Computed values

[r²SCAN ΔSCF on r²SCAN+rVV10 geometries] silanol-terminated SiO2 (α-cristobalite, (101) face) with 4.9 single ≡Si–OH sites per nm², C atom (in C2H6OSSb; bonded to 2 H, O and C) of the adsorbed product of the step O-Sb(OEt)2* + H2S → O-Sb(OEt)(SH)* + EtOH (earlier: Sb(OEt)3 binds at O-H and loses OEt as EtOH), coverage 0.61 per nm² (remark: not checked against measurements; the product may have lower forms): initial-state part of the C 1s shift (relative to C bonded to 2 H, O and C in gaseous Sb(OEt)3) = 0.72 eV
[r²SCAN+rVV10//rev-vdW-DF2] surface reaction SiH2Cl2* → SiH2Cl* + Cl* on silicon-terminated TaSi2(10-12) precovered with 3.9 N(CH3)2/nm², 1.53 nm² cell (remark: the same calculation in rev-vdW-DF2 missed its lab check on clean surfaces' barriers; the layer rearranges into a higher form than its reference, and a lower one may exist; further bonds break past the saddle): Ea of the reverse step, with the products adsorbed apart as the reference = 1.46 eV, ETS relative to the gas-phase reactant = 0.57 eV
[HSE06 on r²SCAN geometries] Ti interstitial in a-Al2O3, charge 0, mean over cells (remark: not checked against measurements; a learned potential made the glass; a lower path may be missing; charge or spin leaves the guest in some cells): migration barrier over 10 Å from the lowest-energy site = 2.95 eV
[HSE06-D3(BJ)//r²SCAN+rVV10 with a CCSD(T) cluster correction] β-Si3N4(0001) with 6.0 F and 6.0 NH per nm², etch step (*N)SiF3 + Cl(g) → *N• + SiClF3(g) (Cl• breaking the last Si-N back bond, from the Si side; once the site has reacted with 2 HF), 1.50 nm² cell (remark: this method missed its lab check on barriers; semilocal DFT tends to lower or remove radicals' barriers; without the halogen atom's spin-orbit coupling): transition-state energy relative to the separated reactants = 0.63 eV
[r²SCAN+rVV10] amorphous ZrO2 network, reaction Zr-O + H2S → Zr-SH + H-O of one molecule with one Zr-O bond, at one 2.04 Å bond picked as typical, with the attacked Zr bonded to 6 O, and the leaving O to 3 Zr at angles of 106° and 142° to the bond, at the transition state (remark: a learned potential made the glass; other bonds change too; the attacked bond doesn't fully break): imaginary wavenumber ν̃‡ with the spectator glass atoms fixed = 422 cm^-1, interatomic distance from the attacked Zr center to the leaving-group O = 2.15 Å, distance between the attacked Zr and the S of the molecule = 2.84 Å, d(S_molecule–H_transferred) = 1.45 Å, distance between the leaving-group oxygen and the transferring hydrogen = 1.41 Å
[PBE0-D3(BJ)//ωB97X-D3(BJ)] intermediate in the gas-phase ligand-exchange reaction TiBr4 + TiCl4 → TiBr3Cl + TiBrCl3, singlet, with both the old and the new bonds (remark: not checked against measurements): enthalpy minus the summed enthalpies of the isolated reactants, all at 298 K = 19.0 kJ/mol
[r²SCAN ΔSCF] wurtzite zinc oxide, (Li(i)–Cu(Zn)) defect complex, charge 0, atom: O with 1 Cu at 1.85 Å, 3 Zn at 1.99 to 2.02 Å and 1 Li at 2.17 Å, 1.8 Å from the defect (remark: such values missed their lab check): O 1s core-electron binding energy shift (ΔCEBE) relative to the pristine lattice = 0.30 eV, initial-state contribution to the O 1s core-level shift relative to the perfect crystal = 0.33 eV, final-state term of the O 1s CLS (referenced to the defect-free bulk) = -0.03 eV
[HSE06] sphalerite-type cadmium telluride, point defect Re(Cd), net spin 0 μB at charge +1 and 1 μB at charge 0, in a metastable form at charge 0 (remark: a lower electronic state was found; such energies were too low in their lab check): vertical excitation energy from the defect level to the CBM, initial charge state 0 = 0.43 eV, vertical emission energy for recombination of a valence band hole with the defect in charge state 0 = 1.08 eV
[r²SCAN on HSE06 geometries] C (Fd-3m), Ge on C's site next to Mg on C's site, charge -1, spin 1/2, about Cs symmetry, nucleus: C with 4 C at 1.52 to 1.55 Å, 4.27 Å from the atom with the most spin: Voronoi atomic spin population ρ = 0.012 electrons
[LDA] polar orthorhombic (Pca21) HfO2 with Y on 6.25% of the cation sites and Nb on 6.25% of the cation sites, (001) film at 0% biaxial strain, one quasi-random Hf28Y2Nb2O64 cell, uniform polarization reversal through the tetragonal structure (remark: the same calculation in r2SCAN+rVV10 missed its lab check; real films switch at far lower fields): theoretical intrinsic coercivity from the steepest slope of the polarization-reversal path, forward = 14.9 MV/cm, backward intrinsic coercive field (maximum-slope estimate from the switching path) = 15.9 MV/cm
[r2SCAN] alpha-gallium nitride, (H(i)–Ca(Ga)) defect complex, charge 0: Bader atomic charge at a single N site (distance to defect centre: 0.6 Å) = -1.57 e, Bader atomic charge at a single Ga site (distance to defect centre: 2.1 Å) = 1.60 e, Ga Bader charge (mean of 2 atoms, 2.2 Å from defect centre) = 1.59 e, Bader atomic charge at a single N site (distance to defect centre: 3.1 Å) = -1.62 e, Bader atomic charge at a single N site (distance to defect centre: 3.2 Å) = -1.67 e, mean net Bader charge of 3 nitrogen atoms located 3.3 Å from the center of the defect (algebraically lower of 2 site types there) = -1.65 e
[r2SCAN] amorphous 2:3:1 indium-gallium-zinc oxide, O atom (bonded to 2 In and 1 Ga; to 1 In and 2 Ga without the defect; 2.04 Å from the defect) at an O vacancy (charge +2; the missing O was bonded to 4 In; nearest metals In at 2.0 Å, In at 2.3 Å, In at 2.3 Å, In at 2.4 Å and Ga at 3.8 Å) (remark: not checked against measurements; a learned potential made the glass; includes a lasting rearrangement of the glass; without the cell's charged background, about 0.2 eV higher per unit of positive charge; with the core hole its sign may differ): initial-state O 1s core-level shift (CLS) from the mean O binding energy in the defect-free film = 0.33 eV, ΔEB(O 1s, initial state) with respect to the same site in the defect-free cell = 0.07 eV
[PBEsol (partly with r²SCAN force constants) + T-matrix and Boltzmann transport] ZnTe (F-43m), P on Zn's site, charge +1, no free-carrier scattering, 1e20 defects/cm³ (remark: the same calculation in r2SCAN missed its lab check on dopants that give free carriers; from a small supercell, whose images affect the defect strongly): LTC at room temperature with the defect modelled solely by its mass difference ΔM = 20.8 W/mK
[PBEsol] Mn substituting for Al at the Σ5 (310)[001] symmetric tilt grain boundary in θ-CuAl2, 1.1 solute atoms per nm² (remark: not checked against measurements; may include another fault beside the boundary): E_seg (best site, relative to the matching site in bulk CuAl2, negative if bound) = -0.33 eV
[r2SCAN] alpha-Al2O3 (R-3c), C on O's site next to Mg on Al's site, charge +1 (remark: such values missed their lab check): initial-state O 1s core-level binding energy shift relative to the pristine crystal for an atom 1.8 Å from the defect center = 1.98 eV, O 1s binding energy shift from the defect-free crystal in the initial-state approximation, for one atom 2.3 Å from the defect centre (lower value of 2 site types at this distance) = -0.15 eV, initial-state ΔEB(O 1s) w.r.t. perfect crystal (one atom at r = 2.3 Å from defect center, higher-valued of 2 site types at this r) = 2.27 eV, initial-state O 1s core-level binding energy shift relative to the pristine crystal for an atom 2.5 Å from the defect center = -0.21 eV, O 1s binding energy shift from the defect-free crystal in the initial-state approximation, for one atom 2.8 Å from the defect centre (lower value of 2 site types at this distance) = -0.27 eV, initial-state ΔEB(O 1s) w.r.t. perfect crystal (one atom at r = 2.8 Å from defect center, higher-valued of 2 site types at this r) = 0.75 eV
[ωB97M-V//ωB97X-D3(BJ)] SiH2Cl2 + PH3 → PH2SiHCl2 + H2 (gas-phase protonolysis) (remark: this method missed its lab check on activation energies): Δ‡H at 298 K (singlet PES, referenced to separated reactants) = 233.0 kJ/mol